IBrCl2 in P-1, no. 2 / HISS+SOC / calculated band gap: 2.9 eV
ScGaBr6 in Fm-3m, no. 225, on the lattice of YGaBr6 / HSE06 / calculated band gap: 1.2 eV